Calculated properties

Ni3Si/SiGe(110) metal-semiconductor junction
functional: r2SCAN with HSE06 band edges
φ_Bn: 0.666 eV
φ_Bp: 0.369 eV

InGaAs (In fraction 0.5)–In0.875Al0.125As0.8125P0.1875 heterointerface grown on InP(001)
functional: HSE06+SOC
E_c(In0.875Al0.125As0.8125P0.1875) - E_c(In0.5Ga0.5As): 0.0745 eV
E_v(In0.5Ga0.5As) - E_v(In0.875Al0.125As0.8125P0.1875): 0.0512 eV
calculated band gap E_g of In0.5Ga0.5As: 0.652 eV
calculated band gap E_g of In0.875Al0.125As0.8125P0.1875: 0.778 eV

Cmcm YSi(111) on Pm-3m SrZrO3(110), fit 3
functional: r2SCAN+rVV10
remark: this method failed a lab check: work of separation
separation work: 1.65 J/m2

Co3 Ni1 in P63/mmc
functional: r²SCAN
highest magnetic moment on any atom: 1.94 μ_B
magnetic polarization J: 1.67 T
absolute value of the spin polarization at E_F: 48 %
FM stabilisation energy against the most favourable competing order: 122 meV per magnetic atom

rhombohedral trifluoride-structured AlF3(11−20) covered by Al(111)
functional: r2SCAN+rVV10
film–substrate separation: 2.71 Å

LaZn(100) on a ZnGa2S4(100) substrate
functional: r2SCAN+rVV10
remark: this method failed a lab check: work of separation
separation work: 2.27 J/m2

N4 Ta1 Y3 in Cmmm
functional: r²SCAN
B_0: 209 GPa

SnO(001) on a TiO2(112) (I41/amd) substrate
functional: r2SCAN+rVV10
separation work: 0.475 J/m2
shortest interatomic distance across the interface: 2.84 Å
interface dipole potential: -1.12 eV

monolayer GaSe stacked on monolayer ZrNBr
functional: r2SCAN+rVV10
interlayer binding energy per unit area: 12.7 meV/Å^2
interfacial distance: 3.60 Å
interface dipole energy: 0.0392 eV

β-Al0.5Ga1.5O3/β-Al0.75In0.25GaO3 on β-Ga2O3(−201)
functional: a dielectric-dependent hybrid+SOC
E_c(β-Al0.75In0.25GaO3) - E_c(β-Al0.5Ga1.5O3): 0.193 eV
calculated band gap E_g of β-Al0.5Ga1.5O3: 5.41 eV
calculated band gap E_g of β-Al0.75In0.25GaO3: 5.53 eV

TiN(100) on a Nb2GaC(0001) substrate
functional: r2SCAN+rVV10
separation work: 3.05 J/m2
shortest interatomic distance across the interface: 2.17 Å
ΔΦ (TiN relative to Nb2GaC): -1.84 eV

Cr2AlC(10-10) on a Ta(110) substrate
functional: r2SCAN+rVV10
separation work: 3.48 J/m2
shortest interatomic distance across the interface: 2.20 Å
ΔΦ (Cr2AlC relative to Ta): -0.502 eV

Ag(110) on a ZnTe(110) substrate, fit 2
functional: r2SCAN+rVV10
shortest interatomic distance across the interface: 2.51 Å
interface dipole potential: -0.289 eV

P-3m1 BaMg2P2(0001) on P-3m1 AgScSe2(10-10)
functional: r2SCAN+rVV10 with HSE06 band edges
E_v(BaMg2P2) - E_v(AgScSe2): -0.349 eV
E_c(BaMg2P2) - E_c(AgScSe2): 0.0567 eV

Ba4Sb2O(001)/hexagonal MoTe2(0001) interface
functional: r2SCAN+rVV10 with HSE06 band edges
E_v(Ba4Sb2O) - E_v(MoTe2): 1.31 eV
E_c(Ba4Sb2O) - E_c(MoTe2): 1.06 eV

OsAl2(110)/GaAs(111)B interface
functional: r2SCAN+rVV10 with HSE06 band edges
E_v(OsAl2) - E_v(GaAs): 0.278 eV
E_c(OsAl2) - E_c(GaAs): 0.00617 eV

I4/mmm Ba4As2O(001) on R-3c InF3(10-14), fit 2
functional: r2SCAN+rVV10
separation work: 2.03 J/m2
shortest interatomic distance across the interface: 2.46 Å
interface dipole potential: -3.06 eV

Zr/InAlP2(110) metal-semiconductor junction
functional: r²SCAN
interface energy E_int: -1.41 J/m2

TbZn(110) on a Ta2N(10-10) substrate
functional: r2SCAN+rVV10
separation work: 3.24 J/m2
shortest interatomic distance across the interface: 2.31 Å
ΔΦ (TbZn relative to Ta2N): -0.560 eV

monolayer MgBr2 stacked on monolayer HfSe2
functional: r2SCAN+rVV10 with HSE06 band edges
remark: this method failed a lab check: barrier for holes
E_v(HfSe2) - E_v(MgBr2): 2.15 eV

BaI2(001)/cubic HfO2(111) interface, fit 2
functional: r2SCAN+rVV10 with HSE06 band edges
E_v(BaI2) - E_v(HfO2): 1.67 eV
E_c(BaI2) - E_c(HfO2): 0.137 eV

PbClF(001) on a MoSe2(0001) substrate
functional: r2SCAN+rVV10
separation work: 0.257 J/m2
shortest interatomic distance across the interface: 3.53 Å
interface dipole potential: 0.0607 eV

amorphous Y0.7In0.3O1.5 on 4H-SiC
functional: dielectric-dependent PBE0
remark: a learned potential made the glass
calculated gate dielectric bandgap: 4.62 eV

P4/nmm PaAs2(101) on R-3m TlBiTe2(0001)
functional: r2SCAN+rVV10
shortest interatomic distance across the interface: 3.22 Å
interface dipole potential: 0.946 eV

Fm-3m RbI(100) on Fd-3m Si(100)
functional: r2SCAN+rVV10 with HSE06 band edges
E_v(RbI) - E_v(Si): -2.51 eV
E_c(RbI) - E_c(Si): 0.979 eV

ZnSnF6(01-12) on a Ba3P2O8(0001) substrate
functional: r2SCAN+rVV10
separation work: 0.214 J/m2
shortest interatomic distance across the interface: 2.80 Å
interface dipole potential: 1.12 eV

Ni3Se2(11-20) on a BaPdS2(110) substrate
functional: r2SCAN+rVV10
remark: this method failed a lab check: work of separation
separation work: 1.61 J/m2

ScAl3(100) on a ScPO4(110) substrate
functional: r2SCAN+rVV10
shortest interatomic distance across the interface: 2.13 Å
interface dipole potential: -0.438 eV

InPSb (Sb fraction 0.0625)–CdS heterointerface grown on InP0.9375Sb0.0625(110)
functional: HSE06+SOC
remark: this method failed a lab check: barrier for electrons
E_c(CdS) - E_c(InP0.9375Sb0.0625): -0.134 eV

YGe(010) on a Ba5Sb4(100) substrate
functional: r2SCAN+rVV10
remark: this method failed a lab check: work of separation
separation work: 1.27 J/m2

TiTc(110)/InAs(110), fit 3
functional: r2SCAN+rVV10 with HSE06 band edges
remark: this method failed a lab check: a barrier's change between two metals on one substrate
φ_Bn: -0.597 eV
φ_Bp: 0.888 eV

hexagonal CdSe(0001)A on a hexagonal MoS2(0001) substrate, fit 2
functional: r2SCAN+rVV10
separation work: 0.348 J/m2
shortest interatomic distance across the interface: 3.19 Å
interface dipole potential: 0.190 eV